We ran r2SCAN molecular dynamics on the recoil ejection of HfCl from the surface of aminated monoclinic HfO2(001), with 3.8 bridging NH2 and 3.8 bridging OH per nm², then modified (added HCl: 1.9 per nm²) (kick along the outward normal to the group HfCl as a whole with ligands that it shared with its neighbours, which has 6 Hf-O and 1 Cl-Hf bonds to the surface and whose Hf lies 3.18 Å below the highest atom, 1.06 nm² cell at 0 K, one trajectory after a recoil of 25.11 eV, the departing fragment being the kicked atoms with any ligands that hung on them, less any that have broken away) (remark: may be off, as the trajectory didn't conserve energy well) and found that its force pulling the departing fragment back (at 11.8 fs) is 7.48 eV/Å, its force pulling the departing fragment back (at 22.3 fs) is 6.56 eV/Å, its force pulling the departing fragment back (at 35.8 fs) is 6.30 eV/Å, its force pulling the departing fragment back (at 49.3 fs) is 6.30 eV/Å, its force pulling the departing fragment back (at 64.3 fs) is 5.71 eV/Å and its force pulling the departing fragment back (at 82.3 fs) is 5.64 eV/Å.